First-principles data

[r2SCAN meta-GGA] Y2FeNiSi4 [Amm2]: states at the Fermi level per eV per atom of its element (Y 4d) = 0.51, states at the Fermi level per eV per atom of its element (Fe 3d) = 0.85, states at the Fermi level per eV per atom of its element (Ni 3d) = 0.32, states at the Fermi level per eV per atom of its element (Si 3p) = 0.19
[r2SCAN meta-GGA] Al2ZnBa2 [Immm, #71]: states at the Fermi level per eV per atom of its element (Ba 5d) = 0.64, states at the Fermi level per eV per atom of its element (Zn 3d) = 0.011, states at the Fermi level per eV per atom of its element (Al 3p) = 0.57
[r2SCAN meta-GGA] Pd3S2 [R32, #155]: states at the Fermi level per eV per atom of its element (Pd 4d) = 0.34, states at the Fermi level per eV per atom of its element (S 3p) = 0.30
[r2SCAN meta-GGA] IrY3 [Pnma, #62]: states at the Fermi level per eV per atom of its element (Y 4d) = 1.03, states at the Fermi level per eV per atom of its element (Ir 5d) = 0.25
[r2SCAN meta-GGA] Ti2ZrScAs2 [I4mm, #107]: states at the Fermi level per eV per atom of its element (Sc 3d) = 0.34, states at the Fermi level per eV per atom of its element (Zr 4d) = 0.63, states at the Fermi level per eV per atom of its element (Ti 3d) = 0.56, states at the Fermi level per eV per atom of its element (As 4s) = 0.003, states at the Fermi level per eV per atom of its element (As 4p) = 0.039
[r2SCAN+rVV10] Bi3Sn3La8 [C2, #5]: states at the Fermi level per eV per atom of its element (La 5d) = 1.14, states at the Fermi level per eV per atom of its element (La 4f) = 0.10, states at the Fermi level per eV per atom of its element (Sn 5s) = 0.009, states at the Fermi level per eV per atom of its element (Sn 5p) = 0.15, states at the Fermi level per eV per atom of its element (Bi 6s) = 0.009, states at the Fermi level per eV per atom of its element (Bi 6p) = 0.11
[r2SCAN+rVV10] RuCa6Sb2 [P-62m, #189]: states at the Fermi level per eV per atom of its element (Ca 3d) = 0.23, states at the Fermi level per eV per atom of its element (Ru 4d) = 0.16, states at the Fermi level per eV per atom of its element (Sb 5s) = 0.011, states at the Fermi level per eV per atom of its element (Sb 5p) = 0.18
[r2SCAN meta-GGA] Ir5CrMo2 [Amm2, #38]: states at the Fermi level per eV per atom of its element (Mo 4d) = 0.71, states at the Fermi level per eV per atom of its element (Cr 3d) = 0.76, states at the Fermi level per eV per atom of its element (Ir 5d) = 0.47
[r2SCAN meta-GGA] Zr12Al3Sb [Pmmm]: states at the Fermi level per eV per atom of its element (Zr 4d) = 1.06, states at the Fermi level per eV per atom of its element (Al 3p) = 0.27, states at the Fermi level per eV per atom of its element (Sb 5s) = 0.040, states at the Fermi level per eV per atom of its element (Sb 5p) = 0.25
[r2SCAN meta-GGA] RhNdGe [Pnma, #62]: states at the Fermi level per eV per atom of its element (Nd 5d) = 0.66, states at the Fermi level per eV per atom of its element (Rh 4d) = 0.54, states at the Fermi level per eV per atom of its element (Ge 4s) = 0.032, states at the Fermi level per eV per atom of its element (Ge 4p) = 0.39
[r2SCAN meta-GGA] Zn2Cu3La2 [Cmcm, #63]: states at the Fermi level per eV per atom of its element (La 5d) = 1.20, states at the Fermi level per eV per atom of its element (La 4f) = 0.12, states at the Fermi level per eV per atom of its element (Cu 3d) = 0.083, states at the Fermi level per eV per atom of its element (Zn 3d) = 0.009
[r2SCAN+rVV10] Au2EuSrSb2 [P-3m1, #164]: states at the Fermi level per eV per atom of its element (Sr 4d) = 0.048, states at the Fermi level per eV per atom of its element (Eu 5d) = 0.25, states at the Fermi level per eV per atom of its element (Eu 4f) = 0.11, states at the Fermi level per eV per atom of its element (Au 5d) = 0.021, states at the Fermi level per eV per atom of its element (Sb 5s) = 0.006, states at the Fermi level per eV per atom of its element (Sb 5p) = 0.058
[r2SCAN meta-GGA] Co3Ti2Zr3 [Cmcm, #63]: states at the Fermi level per eV per atom of its element (Zr 4d) = 0.94, states at the Fermi level per eV per atom of its element (Ti 3d) = 0.87, states at the Fermi level per eV per atom of its element (Co 3d) = 0.51
[r2SCAN meta-GGA] InPt5Mn2 [Pbam, #55]: states at the Fermi level per eV per atom of its element (Mn 3d) = 0.13, states at the Fermi level per eV per atom of its element (Pt 5d) = 0.26, states at the Fermi level per eV per atom of its element (In 5s) = 0.045, states at the Fermi level per eV per atom of its element (In 5p) = 0.22
[r2SCAN meta-GGA] IrHf6Sb2 [P-62m, #189]: states at the Fermi level per eV per atom of its element (Hf 5d) = 0.62, states at the Fermi level per eV per atom of its element (Ir 5d) = 0.28, states at the Fermi level per eV per atom of its element (Sb 5s) = 0.005, states at the Fermi level per eV per atom of its element (Sb 5p) = 0.044
[r2SCAN meta-GGA] In4Rh3Ru [P4/mmm, #123]: states at the Fermi level per eV per atom of its element (Ru 4d) = 0.55, states at the Fermi level per eV per atom of its element (Rh 4d) = 0.34, states at the Fermi level per eV per atom of its element (In 5s) = 0.008, states at the Fermi level per eV per atom of its element (In 5p) = 0.11
[r2SCAN meta-GGA] InPd4Mn [C2/m, #12]: states at the Fermi level per eV per atom of its element (Mn 3d) = 0.21, states at the Fermi level per eV per atom of its element (Pd 4d) = 0.23, states at the Fermi level per eV per atom of its element (In 5s) = 0.12, states at the Fermi level per eV per atom of its element (In 5p) = 0.31
[r2SCAN meta-GGA] Cu4Zr2YGe4 [Immm, #71]: states at the Fermi level per eV per atom of its element (Y 4d) = 0.63, states at the Fermi level per eV per atom of its element (Zr 4d) = 1.05, states at the Fermi level per eV per atom of its element (Cu 3d) = 0.094, states at the Fermi level per eV per atom of its element (Ge 4s) = 0.018, states at the Fermi level per eV per atom of its element (Ge 4p) = 0.16
[r2SCAN meta-GGA] Cr2NdSi2 [I4/mmm, #139]: states at the Fermi level per eV per atom of its element (Nd 5d) = 0.44, states at the Fermi level per eV per atom of its element (Cr 3d) = 0.52, states at the Fermi level per eV per atom of its element (Si 3p) = 0.22
[r2SCAN meta-GGA] Ga5InAg6 [C2/m, #12]: states at the Fermi level per eV per atom of its element (Ag 4d) = 0.058, states at the Fermi level per eV per atom of its element (In 5s) = 0.10, states at the Fermi level per eV per atom of its element (In 5p) = 0.32, states at the Fermi level per eV per atom of its element (Ga 4s) = 0.11, states at the Fermi level per eV per atom of its element (Ga 4p) = 0.37
[r2SCAN meta-GGA] Zn4MgSc2Y [R-3m, #166]: states at the Fermi level per eV per atom of its element (Y 4d) = 1.30, states at the Fermi level per eV per atom of its element (Sc 3d) = 1.14, states at the Fermi level per eV per atom of its element (Zn 3d) = 0.014
[r2SCAN meta-GGA] Ni5Zr3 [Cmcm, #63]: states at the Fermi level per eV per atom of its element (Zr 4d) = 0.89, states at the Fermi level per eV per atom of its element (Ni 3d) = 0.33
[r2SCAN meta-GGA] Zn17NbZr [R3m, #160]: states at the Fermi level per eV per atom of its element (Zr 4d) = 1.22, states at the Fermi level per eV per atom of its element (Nb 4d) = 1.82, states at the Fermi level per eV per atom of its element (Zn 3d) = 0.007
[r2SCAN meta-GGA] Pd3SrBaP3 [Immm, #71]: states at the Fermi level per eV per atom of its element (Ba 5d) = 0.19, states at the Fermi level per eV per atom of its element (Sr 4d) = 0.19, states at the Fermi level per eV per atom of its element (Pd 4d) = 0.24, states at the Fermi level per eV per atom of its element (P 3p) = 0.32
[r2SCAN+rVV10] Ba2Pd3Bi5 [Ibam]: states at the Fermi level per eV per atom of its element (Ba 5d) = 0.28, states at the Fermi level per eV per atom of its element (Pd 4d) = 0.27, states at the Fermi level per eV per atom of its element (Bi 6s) = 0.045, states at the Fermi level per eV per atom of its element (Bi 6p) = 0.47
[r2SCAN meta-GGA] FeHf4P [P4/mcc, #124]: states at the Fermi level per eV per atom of its element (Hf 5d) = 0.71, states at the Fermi level per eV per atom of its element (Fe 3d) = 0.68, states at the Fermi level per eV per atom of its element (P 3p) = 0.12
[r2SCAN+rVV10] BiRhY2 [P2_1/m, #11]: states at the Fermi level per eV per atom of its element (Y 4d) = 0.15, states at the Fermi level per eV per atom of its element (Rh 4d) = 0.14, states at the Fermi level per eV per atom of its element (Bi 6s) = 0.006, states at the Fermi level per eV per atom of its element (Bi 6p) = 0.24
[r2SCAN meta-GGA] Al2Mg [I4_1/amd, #141]: states at the Fermi level per eV per atom of its element (Al 3p) = 0.34
[r2SCAN meta-GGA] Zn4PtRhGe2 [P-6m2, #187]: states at the Fermi level per eV per atom of its element (Rh 4d) = 0.27, states at the Fermi level per eV per atom of its element (Pt 5d) = 0.15, states at the Fermi level per eV per atom of its element (Zn 3d) = 0.005, states at the Fermi level per eV per atom of its element (Ge 4s) = 0.084, states at the Fermi level per eV per atom of its element (Ge 4p) = 0.26
[r2SCAN meta-GGA] NiCe2B10 [Pbam, #55]: states at the Fermi level per eV per atom of its element (Ce 5d) = 0.19, states at the Fermi level per eV per atom of its element (Ce 4f) = 2.16, states at the Fermi level per eV per atom of its element (Ni 3d) = 0.34, states at the Fermi level per eV per atom of its element (B 2p) = 0.079
[r2SCAN meta-GGA] YAgZn [P63/mmc]: states at the Fermi level per eV per atom of its element (Y 4d) = 1.21, states at the Fermi level per eV per atom of its element (Ag 4d) = 0.049, states at the Fermi level per eV per atom of its element (Zn 3d) = 0.008
[r2SCAN meta-GGA] GaAg2Ca8 [Cm, #8]: states at the Fermi level per eV per atom of its element (Ca 3d) = 0.44, states at the Fermi level per eV per atom of its element (Ag 4d) = 0.018, states at the Fermi level per eV per atom of its element (Ga 4s) = 0.020, states at the Fermi level per eV per atom of its element (Ga 4p) = 0.68